{"formula": "aqueous [As(C4H4O6)(OH)]", "case": "trigonal pyramidal, singlet, ligand bound by 1 alcohol O and 1 carboxyl O, protonated at alcohol O and carboxyl O; ligand, in any protonation state: L-tartrate", "xc": "B3LYP-D4/C-PCM with no outer waters", "bond length from As to the ligand's alcohol O [Å]": 1.828, "As–O(carboxyl) bond length [Å]": 1.913, "As–OH distance [Å]": 1.780}